DFT results

Calculations on tetragonal LaMg₈ (space group I4/mmm, #139) with DFT-r2SCAN yield a formation energy per atom of -0.03 eV per atom. With DFT-r2SCAN, we obtain for tetragonal Be₂Am₂GeO₇ (space group P-42₁m, #113) an electron effective mass m* of 12.00 m_0. Calculations on tetragonal LaAg₅F₈ (space group I-4m2, #119) with DFT-r2SCAN yield an energy offset between the first and second valence bands of 0.13 eV. With r2SCAN+rVV10, we obtain for SnGe2Te2Se (space group Cmc21) (remark: elastically unstable) an elastic tensor component C44 of -1.2 GPa, an elastic tensor component C55 of 9.5 GPa and an elastic tensor component C66 of -5.0 GPa. Calculations on orthorhombic cobalt(IV) oxide (space group Pnnm, #58) with DFT-HSE06 yield a largest sphere-integrated O moment magnitude of 0.40 μ_B and a largest sphere-integrated Co moment magnitude of 0.15 μ_B. Calculations on WRh4Pt4 (space group P1) with DFT-r2SCAN yield a W 5d projected DOS at the Fermi level (states/eV per W atom) of 0.43, a Rh 4d projected DOS at the Fermi level (states/eV per Rh atom) of 1.29 and a Pt 5d projected DOS at the Fermi level (states/eV per Pt atom) of 0.76. With r2SCAN+rVV10, we obtain for trigonal TlPbDyCl₆ (space group P-31c, #163) a formation energy per atom of -1.93 eV per atom. Calculations on monoclinic ordered Au₃In₁.₅Al₀.₅ (space group P2₁/m, #11) with DFT-r2SCAN yield an occupation n_3p per Al atom of 2.4 and a band center ε_3p − E_F of occupied Al states of -4.64 eV.